Simulation summary

With r2SCAN+rVV10, we obtain for thallium bismuth selenide [R-3m] a shear modulus of 23 GPa and a Young's modulus of 58 GPa.

Experiment gives SrHfO3 (Pnma) a shear modulus of 87.9 GPa (orthorhombic perovskite, ceramic, 298 K, 91% dense, ultrasonic pulse-echo) and a Young's modulus of 194 GPa (perovskite). Calculations on orthorhombic perovskite strontium hafnate [Pnma] with r2SCAN+rVV10 yield a shear modulus of 97 GPa and a Young's modulus of 245 GPa.

With r2SCAN meta-GGA, we obtain for Y15CrAu16 [Fm-3m] a shear modulus of 30 GPa and a Young's modulus of 81 GPa.

Calculations on SrMg4Pd2 [P42/mnm] with r2SCAN meta-GGA yield a shear modulus of 23 GPa and a Young's modulus of 60 GPa.

With r2SCAN meta-GGA, we obtain for Lu3In [P63/mmc] a shear modulus of 35 GPa and a Young's modulus of 87 GPa.

Calculations on MgH2Se2O8 [P21/c] with r2SCAN+rVV10 yield a shear modulus of 25 GPa and a Young's modulus of 61 GPa.

Calculations on Hg3BeS4 [I-42m] with DFT (PBEsol) yield a shear modulus of 23 GPa and a Young's modulus of 62 GPa.

With r2SCAN+rVV10, we obtain for lutetium tetraboride [P4/mbm] a shear modulus of 135 GPa and a Young's modulus of 327 GPa.